DFT results

According to GGA-PBEsol, Sn3As2 in Pn-3m (at 1 GPa) (remark: doubtful: the k-mesh, or the interpolation on it, may be too coarse) has a DOS within ~0.2 eV of E$_{F}$ of 0.285 states/eV per atom. At the PBE+D3(BJ) level, NbMoSe$_{2}$S$_{2}$ in P3m1 shows a DOS within ~0.2 eV of E$_{F}$ of 0.469 states/eV per atom. At the GGA-PBEsol level, Si$_{3}$CGe$_{2}$ in P3m1 shows a DOS within ~0.2 eV of E$_{F}$ of 0.138 states/eV per atom. According to r²SCAN, BiSbS$_{3}$ in Immm has a DOS within ~0.2 eV of E$_{F}$ of 0.257 states/eV per atom.